DFT results

Task: estimate the PBEsol result for B8 Cr3 V1 [P6/mmm, No. 191].
Answer: N(E) within ~0.4 eV of EF 0.612 states/eV per atom, spin polarisation in the vicinity of the Fermi level 34.83 %, polycrystalline shear modulus in the Voigt-Reuss-Hill approximation 184.6 GPa, Hill Young's modulus EH 451.9 GPa, single-crystal elastic constant C11 631.4 GPa and single-crystal elastic constant C12 162.6 GPa

Q: What does rVV10 give for Ga3 In1 S1 Te3 [P3m1, No. 156]?
A: The volume per atom is 30.7 Å³ per atom.

Task: estimate the r²SCAN result for Al4 As1 Sb3 [Pm-3m, No. 221] (remark: doubtful: the cell and its end members may not have kept one structure).
Answer: AlAs–AlSb mixing energy (Fm-3m endmembers as reference) 48.61 meV atom⁻¹

Task: estimate the MVS result for Mn2 P2 Sr1 [P-3m1, No. 164].
Answer: total magnetic moment per atom 1.13 Bohr magnetons per atom

Q: What does r²SCAN give for Sr6AsN [C2/m]?
A: The density is 3.188 g cm⁻³, the nearest-neighbor distance averaged over all atoms is 2.715 angstrom, the unit-cell edge length a is 7.369 angstrom, the lattice parameter b is 12.97 angstrom, the lattice parameter c is 7.019 angstrom and the cell angle beta (conventional cell) is 107.3 °.

Task: estimate the WC result for CoCu5 [Cmmm].
Answer: total magnetic moment per atom 0.21 Bohr magnetons per atom

Task: estimate the r²SCAN result for B2 La2 Ni1 Pd1 Rh4 [I4/mmm, No. 139] (+3% [001] uniaxial strain).
Answer: N(E) within ~0.2 eV of EF 0.207 states/eV per atom, ΔE vs. the undeformed cell 8.604 meV atom⁻¹ and σ (uniaxial, tension positive) 5.902 GPa

Q: What does r²SCAN give for Ag1 In1 Mn2 Te4 [I-42m, No. 121] (-1.5% (001) biaxial strain)?
A: The total magnetic moment per atom is 0.00 Bohr magnetons per atom.

Task: estimate the r²SCAN result for Ca1 Cl1 O2 Sb1 [P21/m, No. 11] (+2% biaxial strain in (001), no Poisson relaxation).
Answer: low-frequency dielectric constant 16.3

Task: estimate the r²SCAN result for As1 Au1 Cs2 [Cmcm, No. 63] (+1.5% biaxial strain in (001), no Poisson relaxation) (remark: doubtful).
Answer: low-frequency dielectric constant 13.0

Task: estimate the LDA result for O3 Ti1 [P6322, No. 182] (in the unit cell of IrO3) (remark: doubtful: the run may have ended in a false, metastable or unconverged electronic or spin state).
Answer: N(E) within ~0.2 eV of EF 1.543 states/eV per atom and largest on-site spin moment 0.000 Bohr magnetons

Q: What does TASK give for Br3 Cl1 P4 Se4 [Cm, No. 8]?
A: The calculated VBM–CBM gap is 1.14 eV.

Q: What does r2SCAN+SOC give for L12 NbRh3 (-3% (111) biaxial strain)?
A: The N(E) within ~0.2 eV of EF is 0.502 states/eV per atom, the mean Fermi velocity ⟨vF⟩ is 5.694 10⁵ m/s, the ΔE vs. the undeformed cell is 53.95 meV atom⁻¹ and the mean in-plane normal stress in the tension-positive convention is -21.36 GPa.

Q: What does GFN1-xTB (tight binding) give for S2 Se4 Zr3 [P-3m1, No. 164] (-2% (0001) biaxial strain) (remark: doubtful: it relaxed to a cell whose proportions differ from the given one's by over 8%)?
A: The calculated VBM–CBM gap is 0.14 eV.

Q: What does PBEsol give for Al4 Ni1 Pt1 Rh2 [R-3m, No. 166] (strained +3% in shear between [1-100] and [0001])?
A: The lowest optical phonon frequency at Γ (imaginary shown as negative) is 95.45 cm-1.

In experiments on unstrained Al1 Co2 Cr1 (L2_1, Fm-3m), the band gap is 0 eV (metallic, no gap).
Q: What does PBEsol give for Al1 Co2 Cr1 [Fm-3m, No. 225] (-1% (001) biaxial strain)?
A: The calculated VBM–CBM gap is 0.00 eV.